Computed values

Crystal	Space group	Case	Functional	Result
Ta2Si	P-3m1	-	r²SCAN	ρλ perpendicular to the c-axis 16.06 10⁻¹⁶ Ω m²; bulk resistivity × MFP, c direction 25.17 10⁻¹⁶ Ω m²
MoNbTaP3	P3m1	-	r²SCAN	ρλ perpendicular to the c-axis 17.15 10⁻¹⁶ Ω m²; bulk resistivity × MFP, c direction 24.18 10⁻¹⁶ Ω m²; νH 0.237; isotropic aggregate VP 6.809 km/s; transverse acoustic velocity vT in polycrystalline form 3.998 km/s; elastic Debye temperature θD 530.5 K
Ir	-	+3.6% uniaxial strain along [001], other dimensions held	GGA-PBEsol	ρλ perpendicular to the c-axis 3.874 10⁻¹⁶ Ω m²; bulk resistivity × MFP, c direction 3.587 10⁻¹⁶ Ω m²; E_strained − E_unstrained 34.66 meV/atom; applied uniaxial stress (σ > 0 for tension) 20.84 GPa
Ti2CuGa	P4/mmm	-	GGA-PBEsol	ρλ perpendicular to the c-axis 8.556 10⁻¹⁶ Ω m²; bulk resistivity × MFP, c direction 20.23 10⁻¹⁶ Ω m²; νH 0.308; isotropic aggregate VP 5.734 km/s; transverse acoustic velocity vT in polycrystalline form 3.020 km/s; elastic Debye temperature θD 413.0 K
AlB2-type LuB2	-	-	r²SCAN	ρλ perpendicular to the c-axis 10.29 10⁻¹⁶ Ω m²; bulk resistivity × MFP, c direction 12.32 10⁻¹⁶ Ω m²
ZrTiN2	P-6m2	-	GGA-PBEsol	ρλ perpendicular to the c-axis 22.66 10⁻¹⁶ Ω m²; bulk resistivity × MFP, c direction 8.041 10⁻¹⁶ Ω m²
hexagonal close-packed Ti	-	at 1.5 GPa	r²SCAN	ρλ perpendicular to the c-axis 13.01 10⁻¹⁶ Ω m²; bulk resistivity × MFP, c direction 10.36 10⁻¹⁶ Ω m²
MoRu	R-3m	-	r²SCAN	ρλ perpendicular to the c-axis 4.213 10⁻¹⁶ Ω m²; bulk resistivity × MFP, c direction 6.135 10⁻¹⁶ Ω m²
LuC2	I4/mmm	on the lattice of YC2	GGA-PBEsol	ρλ perpendicular to the c-axis 11.58 10⁻¹⁶ Ω m²; bulk resistivity × MFP, c direction 8.112 10⁻¹⁶ Ω m²
NaTiSe2	R-3m	on the lattice of NaTiS2	GGA-PBEsol	ρλ perpendicular to the c-axis 11.66 10⁻¹⁶ Ω m²; bulk resistivity × MFP, c direction 50.12 10⁻¹⁶ Ω m²
L10 IrNb	-	-	GGA-PBE	ρλ perpendicular to the c-axis 5.561 10⁻¹⁶ Ω m²; bulk resistivity × MFP, c direction 6.028 10⁻¹⁶ Ω m²
D022 TaAl3	I4/mmm	-	GGA-PBEsol	ρλ perpendicular to the c-axis 56.68 10⁻¹⁶ Ω m²; bulk resistivity × MFP, c direction 40.58 10⁻¹⁶ Ω m²
Al	-	+1.6% biaxial strain in the (111) plane	r²SCAN	ρλ perpendicular to the c-axis 5.212 10⁻¹⁶ Ω m²; bulk resistivity × MFP, c direction 5.473 10⁻¹⁶ Ω m²; E_strained − E_unstrained 4.261 meV/atom; mean in-plane stress (negative in compression) 2.614 GPa
TaZr2C2N	P3m1	-	r²SCAN	ρλ perpendicular to the c-axis 11.39 10⁻¹⁶ Ω m²; bulk resistivity × MFP, c direction 16.67 10⁻¹⁶ Ω m²; νH 0.224; isotropic aggregate VP 7.409 km/s; transverse acoustic velocity vT in polycrystalline form 4.418 km/s; elastic Debye temperature θD 633.8 K
β′-ZnCu	-	+2% biaxial strain in the (111) plane, other dimensions held	GGA-PBEsol	ρλ perpendicular to the c-axis 7.162 10⁻¹⁶ Ω m²; bulk resistivity × MFP, c direction 7.113 10⁻¹⁶ Ω m²; mean in-plane stress (negative in compression) 5.863 GPa
NbP	P-6m2	-	PBE+rVV10L	ρλ perpendicular to the c-axis 53.26 10⁻¹⁶ Ω m²; bulk resistivity × MFP, c direction 32.76 10⁻¹⁶ Ω m²